DFT results

PBEsol + Landauer transport run on Σ41 (910)[001] symmetric tilt grain boundary in fcc Rh (remark: the same calculation in r2SCAN missed its lab check) finished: RA = 0.206 fΩ m², mean electron reflectivity = 32.7 %, areal Landauer conductance = 1.589 ×10¹⁵ S/m²